Compound & System & Functional & Remark & E − E_Pca2_1 [meV per formula unit] \\
\hline
monoclinic (P21/c) ZrO2 with Al on 12.5% of the cation sites and F on 6.25% of the anion sites & stress-free, one quasi-random Zr28Al4O60F4 cell & HSE06 on r2SCAN+rVV10 geometries & not checked against measurements; the polar phase is strongly distorted; a more distorted form of the stress-free polar phase is lower & -66.7 \\
Lu:Hf0.5Zr0.5O2 in the antipolar Pbca phase, 12.5 cation% Lu, with compensating V_O on 3.12% of O sites & cell and ions relaxed to zero stress, single Hf14Zr14Lu4O62 SQS cell & LDA & not checked against measurements & -1.7 \\
P21/c HfO2 with 25% of the cations replaced by Ti & cell and ions relaxed to zero stress, single Hf24Ti8O64 SQS cell & HSE06 on r2SCAN+rVV10 geometries & not checked against measurements & -90.4 \\
Y/Ta co-doped orthorhombic Pbcn HfO2 with 6.25% Y and 6.25% Ta on the cation sites & cell and ions relaxed to zero stress, single Hf28Y2Ta2O64 SQS cell & r2SCAN+rVV10 & not checked against measurements & 60.9 \\